With ωB97M-V//ωB97X-D3(BJ) (ωB97X-V for some structures), we obtain for the gas-phase formation of W(CH3)2F4 and Al(CH3)2F from W(CH3)F5 and Al(CH3)3 via ligand exchange (remark: not checked against measurements) a H(TS) − ΣH(isolated starting reactants) at 298 K for step 2 of 2 on the singlet path of -89.8 kJ/mol. Calculations on the gas-phase reaction Si(CH3)2(N(CH3)2)2 + Si(NH2)(OSiH3)3 → Si(CH3)2(NH2)(N(CH3)2) + Si(OSiH3)3(N(CH3)2) (second reactant: a molecular model of an amino group on oxide; surface modeled: silicon oxynitride) with PW6B95-D3(BJ)//ωB97X-D3(BJ) (remark: not checked against measurements; part of the path wasn't followed, so the barrier may be higher) yield a Δ‡H at 298 K referenced to the separated reactants (singlet reaction path) of 84.2 kJ/mol. Calculations on the oxidative addition Rh(CH2CHCH2)(CO)2(g) + GeH4(g) → RhH(CH2CHCH2)(GeH3)(CO)2(g) with CCSD(T)//ωB97X-D3(BJ) (remark: the same calculation in ωB97M-V missed its lab check on activation energies; part of the path wasn't followed, so the barrier may be higher; its basis overbinds saddles with such heavy atoms, so the barrier is probably too low) yield a Δ‡H at 298 K referenced to the separated reactants (singlet reaction path) of 0.1 kJ/mol. With PBE0-D3(BJ)//ωB97X-D3(BJ), we obtain for the gas-phase ligand exchange MoCp2Cl2 + SiH3N(CH3)2 → Mo(N(CH3)2)Cp2Cl + SiH3Cl (remark: not checked against measurements; part of the path wasn't followed, so the barrier may be higher) a H(TS) − ΣH(isolated starting reactants) at 298 K for step 2 of 2 on the singlet path of 104.0 kJ/mol. Calculations on the ligand exchange Mo(N(CH3)2)4 + SiH2I2 → Mo(N(CH3)2)3I + SiH2IN(CH3)2 in the gas phase with r²SCAN-D4//ωB97X-D3(BJ) (remark: not checked against measurements; part of the path wasn't followed, so the barrier may be higher; one step's saddle wasn't found in DFT) yield a H(TS) − ΣH(isolated starting reactants) at 298 K for step 2 of 2 on the singlet path of 20.9 kJ/mol. Calculations on the gas-phase formation of BBr2Cl and TiBrCl3 from BBr3 and TiCl4 via ligand exchange with CCSD(T)//ωB97X-D3(BJ) (remark: not checked against measurements; its basis overbinds saddles with such heavy atoms, so the barrier is probably too low) yield a H(TS) − ΣH(isolated starting reactants) at 298 K for step 1 of 2 on the singlet path of 33.5 kJ/mol. Calculations on Ir(acac)(cod) + SiH2Cl2 → Ir(SiHCl2)(cod) + Hacac (gas phase) (Hacac: acetylacetone (enol), acac: acetylacetonate, cod: 1,5-cyclooctadiene) with ωB97M-V//ωB97X-D3(BJ) (remark: not checked against measurements) yield a H(TS) − ΣH(isolated starting reactants) at 298 K for step 1 of 2 on the singlet path of 3.5 kJ/mol. Calculations on the gas-phase formation of MoOF3I and SiH2FI from MoOF4 and SiH2I2 via ligand exchange with PW6B95-D3(BJ)//ωB97X-D3(BJ) (remark: not checked against measurements; part of the path wasn't followed, so the barrier may be higher) yield a Δ‡H at 298 K referenced to the separated reactants (singlet reaction path) of 36.5 kJ/mol. Calculations on the gas-phase ligand exchange MoO2Cl2 + BBr3 → MoO2BrCl + BBr2Cl with ωB97M-V//ωB97X-D3(BJ) (remark: not checked against measurements) yield a H(TS) − ΣH(isolated starting reactants) at 298 K for step 2 of 2 on the singlet path of 19.0 kJ/mol. Calculations on the addition reaction CrO2Cl2 + BCl3 → CrO(BCl2O)Cl3 in the gas phase with ωB97M-V//ωB97X-D3(BJ) (remark: not checked against measurements; part of the path wasn't followed, so the barrier may be higher) yield a H(TS) − ΣH(isolated starting reactants) at 298 K for step 1 of 2 on the singlet path of 65.1 kJ/mol.